compound & symmetry & system & functional & result \\
\hline
Sr$_{2}$HgP$_{2}$ & Ibam, orthorhombic & - & DFT (PBE) & formation energy from the elements -0.77 eV atom⁻¹ \\
Ba2CuTlO5 & P4/mmm & +3% biaxial strain in the (001) plane & PBE+D3 & calculated VBM–CBM gap 0.00 eV \\
SnCSi$_{6}$ & P$\bar{4}$2m, tetragonal & -0.5% (001) biaxial strain & GFN1-xTB (tight binding) & calculated VBM–CBM gap 0.00 eV \\
CaZn$_{2}$P$_{2}$ & P$\bar{3}$m1, trigonal & +2% (0001) biaxial strain & DFT (PBEsol) & conduction-band effective mass 0.31 m_e \\
GeAl$_{2}$Te$_{4}$ & R$\bar{3}$m, rhombohedral & - & r2SCAN+D3(BJ) & density of states within about 0.2 eV of the Fermi energy 0.408 states/eV per atom \\
WPO$_{5}$ & Pnma, orthorhombic & -0.5% (001) biaxial strain & DFT (PBEsol) & distance from tungsten to the furthest atom in its first coordination sphere 2.007 angstrom; out-of-plane strain ε$_{⊥}$ for the (001) orientation 0.617 % \\
titanium orthosilicate (TiSiO$_{4}$) & P6$_{3}$, hexagonal & pressure: 12 GPa & DFT (PBE) & hole eff. mass (directional harmonic avg.) 2.048 m_e \\
PbGe2Te3 & Immm & - & PET-OMat-S (machine-learned potential) & formation energy from the elements -0.16 eV atom⁻¹ \\